1. orthorhombic Ti2NbMoSi8 (titanium niobium molybdenum silicide) [#21]: PBEsol (remark: doubtful: it includes the strain energy of another functional's geometry) energy of mixing from TiMoSi4 and TiNbSi4 in the F222 structure 2.897 meV/atom